Calculated properties

Calculations on Ge–Si–Te–Se glass (28 at.% Ge, 15 at.% Si, 22.8 at.% Te and 34.2 at.% Se) with hybrid DFT (HSE06) (remark: a learned potential made the glass) yield a theoretical gap without tail states of 1.826 eV.